- nitrogen vacancy near the a-Al$_2$O$_3$/a-Si$_3$N$_4$ interface, 0.2 Å deep in the a-Si$_3$N$_4$ layer measured from interface 2, bonded to 2 Al and 2 Si: TASK (remark: one site in one model; shallow levels aren't counted; the defect moves or rebonds away from this site; includes a wider rearrangement of the stack) stable charge state at the VBM of amorphous Si$_3$N$_4$ 3 e, q at E$_F$ = E$_{CBM}$ of amorphous Si$_3$N$_4$ -1 e
- extra Si atom at an interstitial site near the SiO$_2$/Si$_3$N$_4$ interface, 6.6 Å into the amorphous Si3N4 from interface 2, bonded to 4 N at charge +4, bonded to 1 H + 2 N + 1 Si at charge -2: r²SCAN (remark: one site in one model; shallow levels aren't counted; includes a wider rearrangement of the stack; the defect moves or rebonds away from this site) stable charge state at the VBM of amorphous Si$_3$N$_4$ 4 e, q at E$_F$ = E$_{CBM}$ of amorphous Si$_3$N$_4$ -2 e